Simulation summary

We ran rev-vdW-DF2 on Ge2Al2Te5 (space group P-3m1) ((0001)-plane biaxial strain: +2.4%, cell clamped out of plane) and found that its mean nearest-neighbor separation is 2.892 angstrom, its shortest Te–X distance (X in the first shell) is 2.766 angstrom and its maximum first-shell bond length around tellurium is 3.054 angstrom.
When a 2D form of HfZrSn2Se8 (εxx = +2.4%, other strain components zero, x ∥ shortest lattice vector) is calculated with PBEsol, the mean nearest-neighbor separation is 2.688 angstrom, the out-of-plane distance between the outermost atoms is 3.140 angstrom, the shortest Hf–X distance (X in the first shell) is 2.670 angstrom and the maximum first-shell bond length around hafnium is 2.693 angstrom.
When VNbCB (space group R3m) (+3% strain along [0001], no Poisson relaxation) is calculated with PBE, the mean nearest-neighbor separation is 2.183 angstrom, the shortest C–X distance (X in the first shell) is 2.152 angstrom and the maximum first-shell bond length around carbon is 2.232 angstrom.
We ran PBEsol on Zr2HfTiO8 (space group Immm) ((001)-plane biaxial strain: +1.6%, cell clamped out of plane) and found that its mean nearest-neighbor separation is 2.039 angstrom, its shortest Zr–X distance (X in the first shell) is 2.101 angstrom and its maximum first-shell bond length around zirconium is 2.117 angstrom.
When GaN5O14 (space group I-4) ((001)-plane biaxial strain: +4.5%, cell clamped out of plane) is calculated with r²SCAN+D3(BJ), the mean nearest-neighbor separation is 1.267 angstrom, the shortest Ga–X distance (X in the first shell) is 1.880 angstrom and the maximum first-shell bond length around gallium is 1.880 angstrom.
When Ga3P2As (space group Imm2) (on the lattice of In3P2As) is calculated with r2SCAN, the mean nearest-neighbor separation is 2.560 angstrom and the average nearest-neighbor distance at the 4-coordinate Ga site is 2.586 angstrom.
When a sheet of MgCdCl4 (on the lattice of MgZnCl4) is calculated with PBE, the mean nearest-neighbor separation is 2.526 angstrom, the out-of-plane distance between the outermost atoms is 3.019 angstrom and the average nearest-neighbor distance at the 6-coordinate Cd site is 2.618 angstrom.
When PdCoSi2 (space group P2_1/m) (+2.25% strain along [100], no Poisson relaxation) is calculated with PBE, the mean nearest-neighbor separation is 2.339 angstrom, the shortest Si–X distance (X in the first shell) is 2.282 angstrom and the maximum first-shell bond length around silicon is 2.620 angstrom.
When Zn6SeS2Te3 (space group P31m) ((0001)-plane biaxial strain: +1.6%, cell clamped out of plane) is calculated with PBEsol, the mean nearest-neighbor separation is 2.441 angstrom, the shortest Zn–X distance (X in the first shell) is 2.332 angstrom and the maximum first-shell bond length around zinc is 2.645 angstrom.
When TiPBr (space group P-6m2) ((0001)-plane biaxial strain: +1.5%, cell clamped out of plane) is calculated with rVV10, the mean nearest-neighbor separation is 2.539 angstrom, the shortest Br–X distance (X in the first shell) is 2.718 angstrom and the maximum first-shell bond length around bromine is 2.718 angstrom.
We ran r2SCAN on caesium antimonide (Cs3Sb) (space group P6_3/mmc) (at the lattice parameters of Cs3As) and found that its mean nearest-neighbor separation is 3.709 angstrom and its average nearest-neighbor distance at the 6-coordinate Sb site is 3.709 angstrom.
When Al3B3N4As2 (space group P3m1) (at the lattice parameters of Al3B3N4P2) is calculated with rev-vdW-DF2, the mean nearest-neighbor separation is 1.873 angstrom and the average nearest-neighbor distance at the 3-coordinate As site is 2.348 angstrom.
We ran PBE+D3(BJ) on bismuth sulfide iodide (BiSI) (space group Pnma) (at the lattice parameters of BiSBr) and found that its mean nearest-neighbor separation is 2.822 angstrom and its average nearest-neighbor distance at the 2-coordinate I site is 3.197 angstrom.
When NbWS3Se (space group P3m1) ((0001)-plane biaxial strain: +2%, cell clamped out of plane) is calculated with PBE+D3(BJ), the mean nearest-neighbor separation is 2.470 angstrom, the shortest S–X distance (X in the first shell) is 2.444 angstrom and the maximum first-shell bond length around sulfur is 2.451 angstrom.
We ran PBEsol on W2Mn3Si (space group P6_3/mmc) (-3.6% strain along [0001], no Poisson relaxation) and found that its mean nearest-neighbor separation is 2.419 angstrom, its shortest Si–X distance (X in the first shell) is 2.322 angstrom and its maximum first-shell bond length around silicon is 2.322 angstrom.
When Ba3SrTa2O9 (space group P-3m1) ((0001)-plane biaxial strain: -4.5%, cell clamped out of plane) is calculated with LDA, the mean nearest-neighbor separation is 2.117 angstrom, the shortest O–X distance (X in the first shell) is 1.877 angstrom and the maximum first-shell bond length around oxygen is 2.024 angstrom.
When In4PAs3 (space group Cmm2) ((100)-plane biaxial strain: +3.6%, cell clamped out of plane) is calculated with PBE, the mean nearest-neighbor separation is 2.687 angstrom, the shortest As–X distance (X in the first shell) is 2.714 angstrom and the maximum first-shell bond length around arsenic is 2.756 angstrom.
When a 2D form of TiSeTe (at the lattice parameters of HfSeTe) is calculated with PBE, the mean nearest-neighbor separation is 2.670 angstrom, the out-of-plane distance between the outermost atoms is 3.071 angstrom and the average nearest-neighbor distance at the 6-coordinate Ti site is 2.716 angstrom.
We ran PBEsol on InScZnO4 (space group R3m) ((11-20)-plane biaxial strain: +1.6%, cell clamped out of plane) and found that its mean nearest-neighbor separation is 2.050 angstrom, its shortest O–X distance (X in the first shell) is 1.978 angstrom and its maximum first-shell bond length around oxygen is 2.269 angstrom.
When NbMoGe2Si2 (space group Pm) (+1.5% biaxial strain in the (001) plane, other dimensions held) is calculated with r2SCAN, the mean nearest-neighbor separation is 2.583 angstrom, the shortest Mo–X distance (X in the first shell) is 2.561 angstrom and the maximum first-shell bond length around molybdenum is 2.772 angstrom.
When ScGaN2 (space group P3m1) (at the lattice parameters of InGaN2) is calculated with r2SCAN, the mean nearest-neighbor separation is 2.019 angstrom and the average nearest-neighbor distance at the 4-coordinate Sc site is 2.100 angstrom.
We ran PBE on W2Ta (space group P-3m1) (at the lattice parameters of W2Mo) and found that its mean nearest-neighbor separation is 2.744 angstrom and its average nearest-neighbor distance at the 8-coordinate Ta site is 2.757 angstrom.
When Al5NP4 (space group Imm2) (+1.6% strain along [010], no Poisson relaxation) is calculated with PBE, the mean nearest-neighbor separation is 2.206 angstrom, the shortest N–X distance (X in the first shell) is 1.944 angstrom and the maximum first-shell bond length around nitrogen is 2.123 angstrom.
When Ba2PbSnO6 (space group P4/mmm) (+1% strain along [110], no Poisson relaxation) is calculated with r2SCAN, the mean nearest-neighbor separation is 2.260 angstrom, the shortest Sn–X distance (X in the first shell) is 2.056 angstrom and the maximum first-shell bond length around tin is 2.107 angstrom.
When In2ScAlN4 (space group I-4) (at the lattice parameters of In2GaAlN4) is calculated with r2SCAN, the mean nearest-neighbor separation is 1.954 angstrom and the average nearest-neighbor distance at the 4-coordinate Sc site is 2.056 angstrom.
When Ta2Nb2ZrWN6 (space group P-6) (at the lattice parameters of Ta2Nb2MoWN6) is calculated with PBE, the mean nearest-neighbor separation is 2.075 angstrom and the average nearest-neighbor distance at the 6-coordinate Zr site is 2.201 angstrom.
When a sheet of SnCdO2 is calculated with PBE, the mean nearest-neighbor separation is 2.232 angstrom, the out-of-plane distance between the outermost atoms is 1.741 angstrom, the unit cell dimension a is 4.163 angstrom and the average nearest-neighbor distance at the 4-coordinate Cd site is 2.204 angstrom.
When VWO5 (space group I4mm) (at the lattice parameters of HfWO5) is calculated with PBEsol, the mean nearest-neighbor separation is 1.906 angstrom and the average nearest-neighbor distance at the 5-coordinate V site is 1.939 angstrom.
We ran PBE on RuCoPtSi6 (space group Imm2) ((100)-plane biaxial strain: +1.5%, cell clamped out of plane) and found that its mean nearest-neighbor separation is 2.369 angstrom, its shortest Co–X distance (X in the first shell) is 2.323 angstrom and its maximum first-shell bond length around cobalt is 2.354 angstrom.
When Ba3ZrOsO7 (space group I4mm) (at the lattice parameters of Sr3ZrOsO7) is calculated with PBEsol, the mean nearest-neighbor separation is 2.141 angstrom and the average distance from the Ba site to the atoms in its nearest-neighbour shell is 2.768 angstrom.
When RuIr2NbO8 (space group Cmm2) (+1.6% uniaxial strain along [001], other dimensions held) is calculated with PBE, the mean nearest-neighbor separation is 2.005 angstrom, the shortest Ru–X distance (X in the first shell) is 1.993 angstrom and the maximum first-shell bond length around ruthenium is 2.031 angstrom.
When orthorhombic NiGe (space group Pnma) (+1.12% shear strain between [100] and [010]) is calculated with PBEsol, the mean nearest-neighbor separation is 2.324 angstrom, the shortest Ni–X distance (X in the first shell) is 2.324 angstrom and the maximum first-shell bond length around nickel is 2.769 angstrom.